[PET-OMAD-S (machine-learned potential)] CaAgAuGeS4 (space group #5) (remark: doubtful: the cell and its end members may not have kept one structure): alloy formation enthalpy from the I222 parent compounds CaAg2GeS4 and CaAu2GeS4 = 3.652 meV atom⁻¹
[r²SCAN+rVV10] Ca2AgAu3Ge2S8 (space group #3) (remark: doubtful: it includes the strain energy of another functional's geometry): alloy formation enthalpy from the I222 parent compounds CaAg2GeS4 and CaAu2GeS4 = 7.689 meV atom⁻¹